First-principles data

With DFT (PBEsol), we obtain for an Ir dopant on a Ta site in trirutile-type magnesium tantalate (1/8 substitution) a total spin moment m<sub>s</sub> of the cell of 2.001 μ_B. Calculations on In substituting for Re in ReSTe [I-4m2] (1 in 8) with DFT (PBE) (remark: doubtful: the moment doesn't fit the electron count, so bands are partly filled on this k-mesh) yield a total spin moment m<sub>s</sub> of the cell of 0.778 μ_B and a maximum atom-resolved spin moment of 0.281 μ_B.